Simulation summary

With WC, we obtain for the barium strontium oxide BaSrO2 (P4/mmm) an average volume per atom of 19.1 Å³/atom.
Calculations on a sheet of InGaSe2 (R3m) (2 layers) with HSE06@PBE yield a calculated energy gap of 1.65 eV.